Calculations on a free-standing (110) slab of polar orthorhombic (Pca21) HfO<sub>2</sub> with 8 cation layers (polar axis along c, 3 NH<sub>3</sub> adsorbed on each surface per 36 Å² cell) with r²SCAN on r²SCAN+rVV10 geometries (remark: not checked against measurements; some molecules are loosely bound and turn easily; sensitive to the arrangement of H) yield an absolute value of the vacuum-level discontinuity across the film of 0.01 eV.
Calculations on an isolated slab with 8 metal-atom layers built from bulk P21/c ZrO<sub>2</sub> in the (110) orientation (1 O replaced by NH on each surface per 39 Å² cell) with HSE06 on r²SCAN+rVV10 geometries (remark: not checked against measurements; sensitive to the arrangement of H) yield an absolute value of the vacuum-level discontinuity across the film of 0.00 eV and an IP − IP_bare (each from the bulk valence band edge and averaged over both faces) of -0.27 eV.
With LDA on r²SCAN+rVV10 geometries, we obtain for a substrate-free Hf<sub>0.5</sub>Zr<sub>0.5</sub>O<sub>2</sub> film 6 cation layers thick, cut parallel to the (001) plane of the antipolar Pbca crystal (Miller indices referred to a 10.0 × 5.2 × 5.1 Å cell, alternating Hf and Zr planes, 2 H<sub>2</sub>O adsorbed per 53 Å² cell on each surface) (remark: not checked against measurements; sensitive to the arrangement of H) an absolute value of the vacuum-level discontinuity across the film of 0.00 eV.
With LDA on r²SCAN+rVV10 geometries, we obtain for the 6-cation-layer brookite TiO<sub>2</sub>(001) slab in vacuum (planes indexed using lattice constants 9.2, 5.4, 5.1 Å, after adsorption of 2 NH<sub>3</sub> on each face of the 50 Å² cell) (remark: not checked against measurements; sensitive to the arrangement of H) an absolute value of the vacuum-level discontinuity across the film of 0.01 eV.